We ran PBEsol on the (001) surface plane of CeO₂ (I4₁/amd) (d_slab = 5.9 Å) and found that its electron affinity is 3.57 eV. In the lab, CeO2 (Fm-3m) shows an electron affinity of 4 eV (from conduction band minimum versus vacuum).

We ran PBE on the (11-20) surface plane of hexagonal MoP (d_slab = 9.7 Å) and found that its mean distance to the nearest neighbour is 2.428 Å, its distance between the film's outermost nuclei is 8.403 Å and its shortest distance between two atoms is 2.378 Å.